Task: estimate the r2SCAN on r2SCAN+rVV10 geometries result for a surface Zr atom (bonded to 6 O, and to F of the adsorbate; 1.1 Å below the adsorbate-free surface's top heavy atom) beside intact adsorbed CHF3 on pristine monoclinic ZrO2(-111) (θ = 0.75 nm⁻²).
Answer: Zr Bader charge (ground state) 2.65 e and Bader charge on core-ionised Zr, counting the hole's positive charge 2.69 e